First-principles data

Compound & Symmetry & Theory & ΔH$_f$ [eV/atom] \\
\hline
cubic calcium indium tin antimonide (CaInSn$_3$Sb$_3$) & Pm$\bar{3}$m & r²SCAN+rVV10 & -0.14 \\
Sc3TlB & Pm-3m & DFT-r2SCAN & -0.44 \\
hexagonal thallium scandium sulfide (TlScS$_2$) & P6$_3$/mmc & r²SCAN+rVV10 & -1.61 \\
KMo2ReTe3 & P21/m & r²SCAN+rVV10 & -0.44 \\